Calculated properties

VMoNb$_{2}$S$_{8}$ [P-6m2, hexagonal] by HSE06+D3(BJ) → near-Fermi-level density of states (DOS, window half-width ≈ 0.4 eV) 0.157 states/eV per atom, degree of spin polarisation around E$_{F}$ -50.64 %, largest on-site spin moment 1.078 μB
Ti3AlO [Cmcm] by DFT-PBEsol → near-Fermi-level density of states (DOS, window half-width ≈ 0.4 eV) 0.630 states/eV per atom